Crystal & Space group & Case & Method & Remark & Result \\
\hline
amorphous SiO2 with 4.1 OH per nm² & - & band of the antisymmetric Si-O stretch of O bonded to two Si (mixed with the antisymmetric N-C stretch of CH3 bonded to N; rock of CH3 bonded to N; one mode per cell) at the reacting site after the step O-H* + SiMe2(NMe2)2 → O-SiMe(NMe2)2* + CH4, 1.5 nm² cell & r²SCAN+rVV10 & such values missed their lab check in r2SCAN+rVV10; one small patch, and a learned potential made the glass; the product may have lower forms & harmonic wavenumber 1143 cm-1 \\
Si(001)-(2×1) surface terminated with hydrogen except at the reaction site & - & band of the wag of SiH2 bonded to Cl and Ge (one mode per cell) at the reacting site after the step SiH2Cl2(g) → SiH2Cl* + Cl* (at the two atoms of one dimer (bare Si and bare Ge)), cell covering 2.4 square nanometres & DFT-PBEsol & the product may have lower forms & harmonic wavenumber 759 cm-1 \\
β-Si$_3$N$_4$(0001) with surface densities of 6.0 nm⁻² for NH$_2$ and 6.0 nm⁻² for NH & - & gain peak (mostly the scissor of NH2 bonded to Si) in the infrared difference spectrum (after less before, reacting groups only, field normal to the surface, 20 cm-1 line width) of the step N-H* + HfCp(NMe2)3 → N-Hf(C5H5)(NMe2)2* + HNMe2, cell covering 1.5 square nanometres & r²SCAN+rVV10 & such values missed their lab check in r2SCAN+rVV10; the product may have lower forms & harmonic wavenumber 1553 cm-1 \\
monoclinic HfO2 & P21/c & Mg on Hf's site next to N on O's site, charge 0, at a 3-fold site of O, C1 symmetry, local vibrational mode: the only one, mainly a stretch of O-N & HSE06 at r²SCAN's lattice & its lab check passed, but had no case like this & harmonic wavenumber 1118 cm-1 \\
OH-terminated α-Al$_2$O$_3$(0001) with 15.3 bridging OH nm⁻² & - & band of the rock of SiH3 bonded to O (the lower in wavenumber of 2 such; one mode per cell) at the reacting site after the step O-H* + SiH3(NSi2H6) → O-SiH3* + disilazane, cell covering 1.4 square nanometres & r²SCAN+rVV10 & such values missed their lab check in r2SCAN+rVV10; the product may have lower forms & harmonic wavenumber 758 cm-1; harmonic wavenumber with D in place of H 584 cm-1 \\